First-principles data

We ran r²SCAN-D4//ωB97X-D3(BJ) on gas-phase CHBrI₂ fragmenting into CHI₂ and atomic bromine (remark: not checked against measurements) and found that its BDE(0 K) is 2.33 eV.